At the r²SCAN+rVV10 level, Ag at an interstitial site in CdGe2Na2Se6 in Cc shows a relaxation volume of one Ag interstitial of 10.9 Å3 and a total magnetic moment of the cell with one extra Ag atom relative to the pristine cell of 0.00 μ_B.
At the r2SCAN meta-GGA level, Ag at an interstitial site in CaCl2-type platinum(IV) oxide shows a relaxation volume of one Ag interstitial of 20.3 Å3 and a total magnetic moment of the cell with one extra Ag atom relative to the pristine cell of 0.00 μ_B.